DFT results

At the rev-vdW-DF2 level, CHCHCHCHCHO* → CCHCHCHCHO* + H* on Ni(111) shows a C-H separation at the saddle point for the dissociating bond of 1.71 Å, a transition-state imaginary-mode wavenumber with immobile slab atoms, sign dropped of 793 1/cm, a net Bader charge of the adsorbate at the transition state of -0.96 e and a zero-point energy correction to the forward activation energy of -0.14 eV. According to r²SCAN+rVV10, benzotriazole adsorbed on amorphous SiO2 with 4.1 OH per nm² (undissociated, 0.69 molecules/nm²) (remark: this method missed its lab check; one small patch, and a learned potential made the glass; the surface is metastable, as it has a lower form) has a binding energy to the surface (negative if bound) of -1.44 eV. According to DFT-LDA, the perovskite compound LaScO<sub>3</sub> (biaxially strained (111) film, ε = 0%, space group P21/c, pseudo-cubic frame with a ≤ b ≤ c) (remark: not checked against measurements; functionals give different space groups) has an a of 3.974 Å, a unit-cell edge length b of 4.009 Å, a lattice constant c of 4.009 Å, a volume per formula unit of 63.87 Å³, a mean metal–anion–metal bridging angle between octahedra of 148.4 ° and a maximum deviation of the cell angles from 90° of 0.5 °. At the RPBE + harmonic transition-state theory on rescaled r²SCAN geometries and vibrations level, interstitial fluorine (F<sub>i</sub>) diffusion in CuAl<sub>2</sub> (copper dialuminide) (I4/mcm) (HF/H<sub>2</sub> atmosphere with 1 bar of each gas, along the fastest direction [001], extrapolated from the dilute regime assuming no compound forms) (remark: not checked against measurements) shows a log10 P (permeability in atoms/m/s, T = 100 °C) of 14.0, a log10 P (permeability in atoms/m/s, T = 400 °C) of 15.7 and a log10 P (permeability in atoms/m/s, T = 800 °C) of 16.6. At the DFT (r2SCAN) level, an O atom (bonded to 4 In; 3.06 Å from the defect) at interstitial H (charge +1; as a hydroxyl; nearest metals Ga at 2.3 Å, Zn at 2.5 Å, Zn at 2.5 Å, In at 2.6 Å and Zn at 2.7 Å) in amorphous form of InGaZnO<sub>4</sub> (remark: not checked against measurements; a learned potential made the glass; without the cell's charged background, about 0.2 eV higher per unit of positive charge; with the core hole its sign may differ) shows a ΔE<sub>B</sub>(O 1s, initial state) with respect to the pristine-film O average of 0.04 eV and a defect-induced initial-state shift in the O 1s binding energy of the same atom of 0.04 eV. At the transition-state theory on ωB97M-V//r²SCAN+rVV10 level, the reaction O-H* + HfCp2Me2 → O-Hf(C5H5)Me2* + CpH (HfCp2Me2 = bis(cyclopentadienyl)dimethylhafnium) at a full inhibitor layer of (dimethylamino)trimethylsilane (bound by SiMe3(NMe2) + H* → SiC3H9* + C2H7N; 2.5 per nm²) on non-crystalline HfO<sub>2</sub> with 6.7 surface OH groups per square nanometer (A = 1.19 nm², P = 10 Pa) (remark: not checked against measurements; from a constrained structure, not a true saddle; one patch of a glass that a learned potential made; with estimated vibrations) shows a log10 of the net rate per site in s⁻¹ at 150 °C, ignoring competing reactions of -22.6, a log10 of the net rate per site in s⁻¹ at 250 °C, ignoring competing reactions of -18.8 and a log10 of the net rate per site in s⁻¹ at 350 °C, ignoring competing reactions of -16.2. According to RPBE ΔSCF on r²SCAN+rVV10 geometries, a surface Ru atom (bonded to 9 Ru, and to O and Al of the adsorbate; level with the adsorbate-free surface's top heavy atom) beside intact adsorbed AlMe2(OiPr) on bare Ru(0001) (coverage 0.99 per nm²) (remark: its lab check passed, but had no case like this; at best metastable, as a reacted form is lower) has a Ru 3d5/2 BE (vs. E<sub>F</sub>, one-point calibration to experiment) of 279.85 eV and a Ru 3d5/2 BE shift from the substrate signal of -0.15 eV. At the RPBE//rev-vdW-DF2 level, CH<sub>3</sub>CH<sub>2</sub>CH<sub>2</sub>CH<sub>3</sub>* → CH<sub>3</sub>CH<sub>2</sub>CH<sub>2</sub>CH<sub>2</sub>* + H* on Rh(211) shows a transition-state energy relative to the gas-phase reactant of 1.07 eV.